| Formula | Space group | Method | Remark | top zone-centre optical mode [cm-1] |
|---|---|---|---|---|
| CdPb<sub>4</sub>S<sub>3</sub>Se<sub>2</sub> | #107 | r²SCAN | without LO-TO splitting | 221 |